Computed values

| Formula | Case | Method | Remark | Overall ESR hyperfine broadening from In, Ga and H nuclei (standard deviation σ) [mT] | Second-moment width √M2 of the full In, Ga and H ESR hyperfine envelope omitting the nucleus with the largest share of M2 [mT] | Participation ratio P of the spin distribution (~170-atom cell, whole cell = 1) |
|---|---|---|---|---|---|---|
| amorphous In-Ga-Zn-O (In:Ga:Zn = 3:2:1) | O vacancy with one H 3.4 Å away (charge 0; as H on metal; the missing O was bonded to 2 In and 2 Ga; the metals nearest to the vacant site are Ga at 1.9 Å, In at 2.0 Å, Zn at 2.2 Å, Ga at 2.9 Å and Zn at 3.7 Å) | LAK on r2SCAN geometries | not checked against measurements; a learned potential made the glass; this form is never the stable one in HSE06 | 65.7 | 32.5 | 0.042 |